Computed values

NiPtZn₃ (space group C2/c, monoclinic), (001) face, slab thickness = 6.4 Å / HSE12s+SOC / work function Φ: 4.70 eV
Mg7YZn5 (space group Cm) / r²SCAN+rVV10 / electronic DOS in a window of about ±0.4 eV centered on the Fermi energy: 0.296 states/eV per atom